Simulation summary

Compound & Symmetry & Theory & Mean atomic volume [Å3/atom] \\
\hline
Mg₂P₂Sr & P3̄m1 & HSE06 & 23.1 \\
GeNi₂Te & P3m1 & r2SCAN & 17.6 \\